{"compound": "ordered Hf0.5Zr0.5Zn2", "system": "slab cut parallel to the (100) plane, film thickness ca. 8 Å, Miller–Bravais indices {11-20} in the underlying hexagonal lattice", "method": "DFT (PBEsol)", "a-axis lattice constant [Å]": 6.276, "b [Å]": 7.369, "average nearest-neighbor distance ⟨d_NN⟩ [Å]": 2.615, "thickness excluding van der Waals radii [Å]": 6.628}